Simulation summary

- Y4Rh [I4/m]: DFT-r2SCAN magnetic moment 0.00 Bohr magnetons per atom
- NiRh2Se2 [Ibam]: DFT-r2SCAN magnetic moment 0.00 Bohr magnetons per atom
- NaPu4O12 [P-1]: r²SCAN+U magnetic moment 0.41 Bohr magnetons per atom
- Sr2YMoO6 [P21/c]: r²SCAN+U magnetic moment 0.10 Bohr magnetons per atom
- CuNi2Br6 [P-1]: r²SCAN+U+rVV10 magnetic moment 0.00 Bohr magnetons per atom
- Sr2EuCu2RuO8 [P4/mmm]: r²SCAN+U magnetic moment 0.00 Bohr magnetons per atom
- BaLaSi2 [Cmcm]: DFT-r2SCAN magnetic moment 0.00 Bohr magnetons per atom
- SrZnF5 [C2/c]: DFT-r2SCAN magnetic moment 0.00 Bohr magnetons per atom